r2SCAN gives intermetallic Ca3Pd6Ga2 in Im-3m, #229 an abs(CQ) for Pd of 158 MHz, a maximum palladium nuclear quadrupole resonance (NQR) frequency of 45.9 MHz, a main component Vzz of the EFG tensor at Ga of 10.7 ×10²¹ V/m², an EFG asymmetry parameter η at the Ga site of 0.00, an abs(CQ) for Ga of 44.1 MHz and a maximum gallium nuclear quadrupole resonance (NQR) frequency of 22.0 MHz.
r2SCAN+rVV10 gives C6H5IO in P21/c, #14 an abs(CQ) for I of 2250 MHz and a maximum iodine nuclear quadrupole resonance (NQR) frequency of 643 MHz.